Calculated properties

cubic AlCuMn₂(110) surface [Fm-3m] by r2SCAN → surface energy γ 1.62 J/m2
tetragonal CdK₄SF₄(110) surface [I4/mmm] by r2SCAN → surface energy γ 0.29 J/m2